amorphous HfO2 with 6.7 OH per nm², tetrakis(dimethylamido)hafnium adsorbed on a full inhibitor layer of butanoic acid (bound by nPrCOOH + OH* → C4H7O2* + H2O; 5.0 per nm²), less one molecule per cell,, 1.19 nm² cell; optB88-vdW//r2SCAN+rVV10 (remark: not checked against measurements; one patch of a glass that a learned potential made); molecular adsorption energy (negative if bound): -1.14 eV